First-principles data

amorphous HfO2 on monolayer WSe2, Hf atom (bonded to 7 O at 1.78 to 2.57 Å; 1.8 Å from the defect's centre; 2.4 Å into the amorphous HfO2 from the interface) at an O dangling bond (backed by one Hf) (charge -1; 1.0 Å into the amorphous HfO2 from the interface) in a stack by HSE06 on HSE06+D3(BJ) geometries (remark: one small model of the interface) => ground-state Hf partial charge from intrinsic atomic orbitals 1.44 e
m-HfO2(001) on a-SiO2, Hf atom (bonded to 6 O at 2.01 to 2.23 Å; 2.2 Å from the defect's centre; 4.0 Å into the monoclinic HfO2 from the interface) at an O vacancy (charge 0; 2.5 Å into the monoclinic HfO2 from the interface) in a stack by HSE06 (remark: one small model of the interface) => ground-state Hf partial charge from intrinsic atomic orbitals 1.34 e
a-HfO2/a-InGaZnO4 stack, Hf atom (bonded to 6 O at 1.98 to 2.34 Å; 2.3 Å from the defect's centre; 0.8 Å into the amorphous HfO2 from the interface) at an O vacancy (charge 0; 1.9 Å into the amorphous HfO2 from the interface) in a stack by HSE06 (remark: one small model of the interface; includes a wider rearrangement of the stack; atoms move off their sites; the carrier is trapped on other atoms nearby) => ground-state Hf partial charge from intrinsic atomic orbitals 1.50 e
a-HfO2/a-In2O3 stack, Hf atom (bonded to 5 O at 1.90 to 2.17 Å; 3.1 Å from the defect's centre; 2.3 Å into the amorphous HfO2 from the interface) at an O vacancy with 2 La in place of 2 Hf beside it (charge 0; 1.6 Å into the amorphous HfO2 from the interface) in a stack by HSE06 (remark: one small model of the interface; includes a wider rearrangement of the stack) => ground-state Hf partial charge from intrinsic atomic orbitals 1.56 e
orthorhombic Hf0.5Zr0.5O2(100) on amorphous SiO2, Hf atom (bonded to 7 O at 2.03 to 2.57 Å; 3.7 Å from the defect's centre; 1.0 Å into the orthorhombic Hf0.5Zr0.5O2 from the interface) at an O vacancy with added 2 H (charge +4; 0.7 Å into the amorphous SiO2 from the interface) in a stack by HSE06 (remark: one small model of the interface; the alloy is an ordered stand-in; the passivant doesn't stay bonded at the defect) => ground-state Hf partial charge from intrinsic atomic orbitals 1.65 e